DD-PBE0 on HSE06 geometries gives a Rh$_{\mathrm{Si}}$ center in 4H-silicon carbide (P6$_{3}$mc) (4H, charge state 0, S = 1/2, hexagonal Si site, approximately Cs symmetry) a net spin on all the C atoms of 0.43 electrons, a net spin on all the Rh atoms of 0.40 electrons and a net spin on all the Si atoms of 0.17 electrons.

PBEsol on HSE06 geometries gives a Hf$_{\mathrm{C}}$ center in carbon (Fd$\bar{3}$m) (charge state +1, total spin 1/2, point group approx. Cs) a net spin on all the C atoms of 0.87 electrons and a net spin on all the Hf atoms of 0.13 electrons.